First-principles data

With CCSD(T)//ωB97X-D3(BJ), we obtain for gas-phase dissociative attachment (e + Hf(SiH₃)Cl₃ → SiH₃⁻ + HfCl₃) (remark: not checked against measurements) a thermochemical onset at 0 K of 1.27 eV.

With transition-state theory on RPBE with r2SCAN+rVV10's prefactor, we obtain for Ru/Cu(110) (single adatom, 3% biaxial tensile strain) (remark: not checked against measurements; the adatom is metastable, as it's lower once it enters or rearranges the surface) a hop frequency per pathway in the second easiest direction at 25 °C of 2.3e-14 s⁻¹, a hop frequency per pathway in the second easiest direction at 100 °C of 4.1e-09 s⁻¹, a hop frequency per pathway in the second easiest direction at 250 °C of 0.0039 s⁻¹ and a hop frequency per pathway in the second easiest direction at 400 °C of 8.2 s⁻¹.

With r2SCAN meta-GGA, we obtain for F bound to a monovacancy in Pt (platinum) (Fm-3m) (F in 12-fold Pt coordination) (remark: run without spin, though r2SCAN would give the crystal moments) a net Bader charge of fluorine of -0.67 e and a V_Bader(F) of 9.5 Å3.

With r2SCAN+rVV10 + spin-orbit coupling, we obtain for O_P in free-standing monolayer phosphorene (remark: such values missed their lab check) a donor level (+/0) above E_v of -0.28 eV, a donor level (+/0) below E_c of 1.31 eV, an ε(+1/0) vs. vacuum of -5.47 eV, an acceptor level (0/−) above E_v of 0.80 eV, an acceptor level (0/−) below E_c of 0.24 eV and an ε(0/-1) vs. vacuum of -4.40 eV.